LaLiO6Ru2 (P4/mmm), pressurized to 10 GPa
functional: DFT-PBE
remark: doubtful
spin polarisation near the Fermi level: 8.67 %
largest spin moment on one atom: 0.287 μB

Fe2O6Sr3 (I4/mmm)
functional: DFT (LDA)
spin polarisation near the Fermi level: -41.94 %
largest spin moment on one atom: 2.758 μB

ordered NiSe0.5Te0.5 (P-3m1), lattice parameters set to Cr2SeTe values
functional: DFT-PBEsol
spin polarisation near the Fermi level: 1.74 %
largest spin moment on one atom: 0.307 μB

vanadium(III) nitride (Fm-3m), lattice parameters set to NbN values
functional: DFT-PBE
remark: doubtful
spin polarisation near the Fermi level: 69.92 %
largest spin moment on one atom: 1.342 μB

Li3Fe3PdO8 (R-3m), +1.6% biaxial strain in the (0001) plane
functional: DFT-PBEsol
spin polarisation near the Fermi level: -15.28 %
largest spin moment on one atom: 3.792 μB
energy relative to the unstrained cell: 4.130 meV/atom
mean in-plane stress, positive in tension: 4.428 GPa

FeO6RuSr2 (P4/mmm)
functional: DFT-PBE
remark: doubtful
spin polarisation near the Fermi level: 23.87 %

CaCd4Sb4Ti (P2/m)
functional: RPBE
spin polarisation near the Fermi level: 84.66 %
largest spin moment on one atom: 1.802 μB

LaMg2Ni9 (R-3m), -0.5% equibiaxial strain in (0001)
functional: DFT-PBEsol
remark: doubtful
spin polarisation near the Fermi level: -19.24 %

HfO8Ti2V (Pmmm), -2% axial strain in the [001] direction
functional: DFT-PBE
spin polarisation near the Fermi level: 92.72 %
largest spin moment on one atom: 1.009 μB
energy relative to the unstrained cell: 5.437 meV/atom
uniaxial stress, positive in tension: -7.972 GPa

W4VN5 (I4/m), at 1.5 GPa
functional: BLYP
spin polarisation near the Fermi level: 56.02 %

O6RuSr2Zr (I4/m), -1.5% equibiaxial strain in (001)
functional: r²SCAN+rVV10
spin polarisation near the Fermi level: -100 %
largest spin moment on one atom: 1.457 μB

HfNb2VO8 (Cmmm), +1.6% uniaxial strain along [001]
functional: optB86b-vdW
spin polarisation near the Fermi level: 64.26 %
largest spin moment on one atom: 1.810 μB

B2 CoHf (Pm-3m)
functional: LAK
remark: not the ground state
spin polarisation near the Fermi level: 74.08 %

magnetite (triiron tetraoxide) (Fd-3m), +0.8% equibiaxial strain in (001)
functional: DFT-PBEsol
remark: doubtful: the average over energy may be far from the value at the Fermi level itself, and can even change the other way
spin polarisation near the Fermi level: -74.76 %

Cu2SiO4 (I41/amd)
functional: DFT-PBEsol
spin polarisation near the Fermi level: -5.34 %
largest spin moment on one atom: 0.582 μB

SbSe4V, 2D form, uniaxially strained in-plane by -1.6%, normal to a shortest lattice vector
functional: DFT-PBE
remark: doubtful
spin polarisation near the Fermi level: 41.38 %